Simulation summary

formula, space group, method, remark, result
ZrFe4P2, "P42/mnm, no. 136", r²SCAN, -, maximum local moment m_max 2.47 Bohr magnetons; magnetic polarization J 1.22 T; magnitude of the spin polarisation of the Fermi-level density of states 45 %; magnetic energy difference ΔE = E_other − EFM (lowest-energy other order) 37 meV per magnetic atom
GdSF, "P4/nmm, no. 129", GGA-PBE, -, maximum local moment m_max 6.85 Bohr magnetons; magnetic polarization J 0.00 T; magnetic energy difference ΔE = E_other − EFM (lowest-energy other order) -1 meV per magnetic atom
Cs3NiO2(O2)2, "P-1, no. 2", r²SCAN+U, the magnetic order is undecided, maximum local moment m_max 0.79 Bohr magnetons; magnetic polarization J 0.05 T; magnetic energy difference ΔE = E_other − EFM (lowest-energy other order) -1 meV per magnetic atom
Fe7RhN, "P4/mmm, no. 123", r²SCAN, -, maximum local moment m_max 3.15 Bohr magnetons; magnetic polarization J 2.35 T; magnitude of the spin polarisation of the Fermi-level density of states 29 %; magnetic energy difference ΔE = E_other − EFM (lowest-energy other order) 6 meV per magnetic atom
GdTiTeI5, P1, r²SCAN, -, maximum local moment m_max 7.00 Bohr magnetons; magnetic polarization J 0.25 T; magnetic energy difference ΔE = E_other − EFM (lowest-energy other order) 0.0 meV per magnetic atom
LiCr2Te4, "Fd-3m, no. 227", GGA-PBE, -, maximum local moment m_max 2.91 Bohr magnetons; magnetic polarization J 0.33 T; magnitude of the spin polarisation of the Fermi-level density of states 46 %; magnetic energy difference ΔE = E_other − EFM (lowest-energy other order) 43 meV per magnetic atom
Ba2CoFeO6, P4mm, r²SCAN+U, -, maximum local moment m_max 3.38 Bohr magnetons; magnetic polarization J 0.66 T; magnitude of the spin polarisation of the Fermi-level density of states 25 %; magnetic energy difference ΔE = E_other − EFM (lowest-energy other order) 46.7 meV per magnetic atom
Cs2U3Si2O13, "R-3m, no. 166", r²SCAN+U, the magnetic order is undecided, maximum local moment m_max 0.88 Bohr magnetons; magnetic polarization J 0.07 T; magnetic energy difference ΔE = E_other − EFM (lowest-energy other order) 0.0 meV per magnetic atom
FeTiS2, "P21/m, no. 11", GGA-PBE, -, maximum local moment m_max 2.51 Bohr magnetons; magnetic polarization J 0.00 T; magnitude of the spin polarisation of the Fermi-level density of states 0.0 %; magnetic energy difference ΔE = E_other − EFM (lowest-energy other order) -14 meV per magnetic atom
FeCr5S8, "P2/m, no. 10", r²SCAN, -, maximum local moment m_max 3.21 Bohr magnetons; magnetic polarization J 0.59 T; magnitude of the spin polarisation of the Fermi-level density of states 100 %; magnetic energy difference ΔE = E_other − EFM (lowest-energy other order) -58 meV per magnetic atom
Li2MnOS, "I212121, no. 24", r²SCAN, -, maximum local moment m_max 3.86 Bohr magnetons; magnetic polarization J 0.00 T; magnetic energy difference ΔE = E_other − EFM (lowest-energy other order) -206.3 meV per magnetic atom
UTiO4, "P2/c, no. 13", r²SCAN, -, maximum local moment m_max 1.60 Bohr magnetons